| Formula | Space group | System | Theory | Electronic DOS in a window of about ±0.2 eV centered on the Fermi energy [states/eV per atom] | Near-EF spin polarization [%] | Highest spin moment of any atom [μ_B] |
|---|---|---|---|---|---|---|
| Rh3Cu2In | P4/mmm, no. 123 | in the unit cell of Rh3Zn2In | MS-PBEl | 0.916 | -28.71 | 0.797 |